| Formula | Symmetry | Functional | Result |
|---|---|---|---|
| NbW$_{2}$ | I4/mmm | r²SCAN | total DOS at the Fermi energy calculated with SOC 0.39 per eV per atom; atomization energy per atom with SOC 7.23 eV/atom |
| KCd$_{4}$AsP$_{2}$ | R$\bar{3}$m | r²SCAN+rVV10 | average K Bader charge 0.78 e; average Cd Bader charge 0.56 e; average As Bader charge -0.99 e; average P Bader charge -1.02 e |
| Y$_{4}$MgRu$_{2}$Cu | R$\bar{3}$m | r²SCAN | enthalpy of formation -0.25 eV/atom |
| NiPtO4 | I41md | r²SCAN+U | ε$_{2}$^inter(0.5 eV) 36; ε$_{2}$^inter(0.75 eV) 21; ε$_{2}$^inter(1 eV) 17; ε$_{2}$^inter(1.25 eV) 12; ε$_{2}$^inter(1.5 eV) 9.2; ε$_{2}$^inter(2 eV) 4.9 |
| Sc5CoRh4 | P4/mmm | r²SCAN | plasma frequency ω$_{p}$ 3.16 eV; RMS Fermi velocity 4.99 ×10⁵ m/s; ρ·λ 26.6 ×10⁻¹⁶ Ω m²; minimum plasma energy ħω_p 2.23 eV; largest intraband plasma frequency 3.54 eV; ρλ product along the best axis 21.2 ×10⁻¹⁶ Ω m² |
| Tl$_{3}$USn$_{2}$S$_{6}$ | C2/m | r²SCAN+rVV10 | mean Tl Bader volume 30.0 Å³; mean U Bader volume 18.7 Å³; mean Sn Bader volume 22.2 Å³; mean S Bader volume 27.5 Å³ |
| ordered Cs0.5Rb0.5GdTe2 | P-6m2 | r²SCAN+rVV10 | shortest Gd–Te distance 3.13 angstrom; shortest Rb–Te distance 3.62 angstrom; shortest Cs–Te distance 3.77 angstrom |
| KTlBr$_{4}$ | Pnna | r²SCAN+rVV10 | Pugh ratio (K/G) 2.44; longitudinal wave speed c$_{L}$ 2.21 km/s; S-wave velocity V$_{S}$ 1.14 km/s; Debye sound velocity v$_{D}$ 1.27 km/s; θ$_{D}$ 116 K; κ$_{L}$,min 0.23 W m⁻¹ K⁻¹ |
| EuCoSiN | P4/nmm | r²SCAN | computed VBM–CBM gap 0.00 eV |
| HfZr$_{2}$Ni$_{2}$Pd$_{2}$As$_{4}$ | Pm | r²SCAN | volume per atom 17.1 A^3/atom |
| BaZnIn2Al | I-4m2 | r²SCAN | 5p-projected electron count per Ba site in the occupied bands 6.0; centre of gravity of the occupied Ba 5p states with respect to the Fermi energy -13.73 eV; 3d-projected electron count per Zn site in the occupied bands 10; centre of gravity of the occupied Zn 3d states with respect to the Fermi energy -7.37 eV; 5s-projected electron count per In site in the occupied bands 1.2; centre of gravity of the occupied In 5s states with respect to the Fermi energy -5.82 eV |
| (C$_{4}$H$_{4}$N$_{2}$)(C$_{4}$H$_{4}$O$_{4}$) | P$\bar{1}$ | r²SCAN+rVV10 | electron effective mass m* 2.40 m0 |
| CePd2Si | Pnma, orthorhombic | r²SCAN | average Ce Bader charge 1.53 e; average Pd Bader charge -0.76 e; average Si Bader charge -0.01 e |
| UO$_{2}$Br$_{2}$ (uranyl bromide) | Pnma | r²SCAN | computed VBM–CBM gap 1.55 eV |
| NaNpMoO6 | P-31c | HSE06 | computed VBM–CBM gap 1.86 eV |
| Ni$_{12}$GeSi$_{3}$ | P4/mmm | r²SCAN | unscreened plasma energy of the conduction electrons 1.91 eV; smallest eigenvalue of the unscreened plasma frequency tensor 1.81 eV; first (lowest) plasmon energy 19.73 eV; plasmonic quality factor −ε$_{1}$/ε$_{2}$ at 633 nm 0.46; solar energy absorption of an opaque layer 33 %; T$_{vis}$ of a 10 nm film 17 % |
| ScZnIn | Imm2 | r²SCAN | volume per atom 20.0 A^3/atom |
| Y$_{2}$PtAg | P2$_{1}$/m | r²SCAN | shortest Pt–Ag distance 2.93 angstrom; shortest Y–Pt distance 2.96 angstrom |
| W$_{2}$O$_{4}$(PO$_{4}$) | P2$_{1}$2$_{1}$2$_{1}$ | r²SCAN+U | reflectance at 450 nm 7 %; reflectance at 550 nm 16 %; reflectance at 633 nm 14 %; reflectance at 650 nm 23 % |
| Ba$_{2}$Zn$_{2}$Sb$_{3}$ | C2/m | HSE06 | computed VBM–CBM gap 0.27 eV |
| Y$_{3}$ScAl$_{8}$ | P3m1 | r²SCAN | incompressibility 87 GPa |
| Zr$_{4}$AuSnC$_{2}$ | P$\bar{6}$m2 | r²SCAN | incompressibility 145 GPa |
| CeBr$_{2}$Cl | P2$_{1}$/m | r²SCAN+U shifted to the HSE06 gap | direct optical absorption onset E$_{onset}$ at 1 μm⁻¹ 4.50 eV; computed offset of the absorption onset above the band gap 0.04 eV; direct optical absorption onset E$_{onset}$ at 10 μm⁻¹ 6.11 eV; 589 nm absorption coefficient due to k-conserving transitions 0.00 per μm; ideal solar cell efficiency η (thickness L = 0.5 μm, direct absorption) 0.0 % |
| Y2AuGa3 | Cm | r²SCAN | average Y Bader charge 1.64 e; average Au Bader charge -1.55 e; average Ga Bader charge -0.58 e |